First-principles data

thermal ALD Mo on Mo(110), pulse sequence MoOCl3 → O2 → H2, doses: 10 Pa for 2 s then 100 Pa for 10 s then 100 Pa for 10 s, with 5 s purges; a mean-field microkinetic model on optB88-vdW//rev-vdW-DF2 (worse than guessing on published processes) (remark: this model missed its lab check; saturation is unsure, as dense layers rebuild the surface; no growth of Mo, with solid MoO2 favoured; that may be false, as this functional puts deposition too far uphill); net GPC (Mo, 200 °C): 0.00 atoms/nm²; net GPC (Mo, 300 °C): 0.00 atoms/nm²; net GPC (Mo, 400 °C): 0.00 atoms/nm²